DFT results

Cs2BaHg2F4 (C2/m) / HSE / calculated band gap 1.65 eV
BaSrTi2O6 (Fm-3m) / an independent-particle absorption spectrum (r2SCAN, shifted to HSE06's gap) / birefringence value (Δn) at λ = 589 nm 0.000 / 589 nm refractive index 2.37 / calculated blueshift of the optical absorption onset from the electronic band gap 0.23 eV; vs measured: Ba0.5Sr0.5TiO3 (alloy, Pm-3m): refractive index 2.45 (film, at 470 nm, 298 K)
Y2CoIn8 (P4/mmm) / r²SCAN / mean atomic volume 22.9 Å³ per atom
NaLiTe (P4/nmm), start: r²SCAN / G0W0 from r2SCAN / minimum direct G0W0 band gap (r2SCAN starting point) 4.18 eV / offset of the smallest direct gap above the band gap in G0W0 starting from r2SCAN 0.02 eV
rhombohedral As2Te3 / vdW-DF3-opt2 / ΔH_f -0.01 eV per atom; vs measured: As2Te3 (C2/m): formation enthalpy -9 kcal/mol (298 K)
Li2SiAs2 (I-42d) / HSE / calculated band gap 1.91 eV
Lu2C2IBr (Cm) / r2SCAN+rVV10 / theoretical density 7.49 g/cm3 / formation energy with respect to competing phases 37 meV per atom / cohesive energy E_c 5.68 eV per atom / D(E_F) 0.25 per eV per atom
Sr2Mg2Sb3As (P4mm) / r²SCAN / theoretical density 4.80 g/cm3 / cohesive energy E_c 3.10 eV per atom / D(E_F) 0.163 per eV per atom
Ga4As2Se3 (Imm2) / HSE / net magnetic moment μ 0.00 μB per atom
ScCuAsI (P-3m1) / r2SCAN, of the electrons alone, at long wavelengths / refractive index 3.136 / birefringence Δn 0.940
Cs3PO4 (I-42m) / r²SCAN / theoretical density 4.47 g/cm3 / formation energy with respect to competing phases 75 meV per atom / cohesive energy E_c 4.37 eV per atom
ThCr2Si2-type SrCo2Si2 (I4/mmm) / r²SCAN / mean atomic volume 16.5 Å³ per atom